Computed values

With LAK on r2SCAN geometries, we obtain for an O atom (bonded to 1 In, 1 Ga and 2 Zn; 3.83 Å from the defect) at an O vacancy holding one H (charge -1; as H on metal; the missing O was bonded to 2 In, 1 Ga and 1 Zn; nearest metals In at 1.3 Å, In at 2.1 Å, Ga at 2.3 Å, Zn at 2.7 Å and Ga at 3.4 Å) in amorphous InGaZnO4 (cooled at 3 K/ps) (remark: such values missed their lab check; a learned potential made the glass; metals trap two of the electrons, and in HSE06 such forms are almost never as stable as charge +1) a quadrupole coupling C_Q of ¹⁷O of -2.42 MHz.